Calculated properties

Q: What does r²SCAN+rVV10 give for AlGa$_4$In$_2$N$_7$ (space group Imm2)?
A: The formation energy is -0.6 eV per atom.

Task: estimate the r²SCAN+D3(BJ) result for ClSe$_2$ (space group C2/m).
Answer: lowest optical phonon at the zone centre (negative if imaginary) -57.60 cm⁻¹

Task: estimate the r2SCAN result for GaIn$_3$S$_3$Se$_3$ (space group R3) (remark: without LO-TO splitting).
Answer: highest zone-center phonon frequency 287 cm⁻¹

Task: estimate the HISS result for MgCd5S2Te4 (space group P3m1) (at 3 GPa).
Answer: volume 29 Å³ per atom

Q: What does LDA give for FeGa (space group Pm$\bar{3}$m)?
A: The net magnetic moment is 0.3 μB per atom.

Task: estimate the MVS result for Cd3ZnS2Te2 (space group P3m1) (at 6 GPa).
Answer: theoretical band gap 1.3 eV

Q: What does PET-OMat-S (machine-learned potential) give for InNi$_2$Sb (space group P$\bar{6}$m2)?
A: The elastic constant C44 is 63.76 GPa, the Poisson's ratio (Hill average) is 0.345, the longitudinal speed of sound in a polycrystal is 4.313 km/s, the transverse speed of sound in a polycrystal is 2.096 km/s and the elastic Debye temperature is 270.4 K.

Task: estimate the PBEsol result for Al$_3$BiInP$_3$ (space group P3m1) (at 4.5 GPa).
Answer: lowest optical phonon at the zone centre (negative if imaginary) 28.25 cm⁻¹